According to PBEsol, a (100)-oriented surface of In<sub>2</sub>AlSb<sub>2</sub>As (Imm2) (4.4 Å film) has a surface energy of 0.4 J/m2.